First-principles data

- MoSnF5 (C2/c), (0 1 0)-oriented surface, Sn-terminated, with 2 F, F, 2 F and 2 Mo beneath: r2SCAN+U lowest empty surface level below the bottom of the conduction band 0.12 eV, azimuthally averaged tensile surface stress 0.1 N/m
- NaOH (P21/m), (11-1) surface, ending in O over NaH: r2SCAN+rVV10 lowest empty surface level below the bottom of the conduction band 1.07 eV, azimuthally averaged tensile surface stress 0.8 N/m